Computed values

formula  symmetry  case  functional  migration barrier for interstitial H along the easiest path [eV]
Al1 In1 O3  C2/m  ion: H, by: interstitial, directions: 1  r²SCAN (on a learned potential's structures, which DFT didn't relax again where its forces were small, with any size correction from that potential's own relaxations)  0.25